bare (0001) face of ruthenium, reaction [C4H7O]* + HfCp(NMe2)3 → NMe2* + [C4H7O]Hf(C5H5)(NMe2)2* (HfCp(NMe2)3 = (cyclopentadienyl)tris(dimethylamido)hafnium) at a full inhibitor layer of butanal (bound by butanal → C4H7O* + ½ H2; 3.8 per nm²), 1.57 nm² cell, gas at 10 Pa; transition-state theory on optB88-vdW//r2SCAN+rVV10 (remark: not checked against measurements; a product has no bond to the surface, and might desorb; an unconfirmed saddle; with estimated vibrations); log10 of the net rate per site in s⁻¹ at 150 °C, ignoring competing reactions: -28.0; log10 of the net rate per site in s⁻¹ at 250 °C, ignoring competing reactions: -24.0; log10 of the net rate per site in s⁻¹ at 350 °C, ignoring competing reactions: -21.2
amorphous Si3N4 with 4.3 NH2 and 4.3 NH per nm², reaction N-H* + Ru(EtCp)2 → N-Ru(EtCp)* + EtCpH (Ru(EtCp)2 = bis(ethylcyclopentadienyl)ruthenium) at a full inhibitor layer of butylamine (bound by BuNH2 → C4H11N*; 1.7 per nm²), 1.16 nm² cell, gas at 10 Pa; transition-state theory on HSE06-D3(BJ)//r2SCAN+rVV10 (remark: not checked against measurements; an unconfirmed saddle; its edge-sharing tetrahedra may be unusually reactive; one patch of a glass that a learned potential made; the slab has a lower form; with estimated vibrations); log10 of the net rate per site in s⁻¹ at 150 °C, ignoring competing reactions: -20.7; log10 of the net rate per site in s⁻¹ at 250 °C, ignoring competing reactions: -17.0; log10 of the net rate per site in s⁻¹ at 350 °C, ignoring competing reactions: -14.5
amorphous HfO₂ film surface with an areal OH density of 6.7/nm², reaction tBuCOOH → O2CtBu* + H* (by O-H scission; tBuCOOH = pivalic acid), 1.19 nm² cell, gas at 10 Pa; transition-state theory on r2SCAN+rVV10 (remark: this method missed its lab check on sticking probabilities; a lower path may exist; an unconfirmed saddle; one patch of a glass that a learned potential made; other bonds change too; the product can fall back, so it assumes a further step that takes 1 s; with estimated vibrations); log10 of the net rate per site in s⁻¹ at 150 °C, ignoring competing reactions: 2.2; log10 of the net rate per site in s⁻¹ at 250 °C, ignoring competing reactions: 1.7; log10 of the net rate per site in s⁻¹ at 350 °C, ignoring competing reactions: -0.2; log10 of the net rate per site in s⁻¹ at 450 °C, ignoring competing reactions: -2.1
methylated amorphous SiO2 (a model of SiOCH), with 2.8 Si-CH3 and 1.4 OH per nm², reaction [C4H11NSi]H* + RuO4 → [C4H11NSi]ORuO2(OH)* at a full inhibitor layer of bis(dimethylamino)dimethylsilane (bound by SiMe2(NMe2)2 + H* → SiC4H12N* + C2H7N; 0.7 per nm²), 1.45 nm² cell, gas at 10 Pa; transition-state theory on r2SCAN+rVV10 (remark: not checked against measurements; one patch of a glass that a learned potential made; the product can fall back, so it assumes a further step that takes 1 s; the slab may have a lower form; with estimated vibrations); log10 of the net rate per site in s⁻¹ at 150 °C, ignoring competing reactions: 3.3; log10 of the net rate per site in s⁻¹ at 250 °C, ignoring competing reactions: 0.4; log10 of the net rate per site in s⁻¹ at 350 °C, ignoring competing reactions: -1.7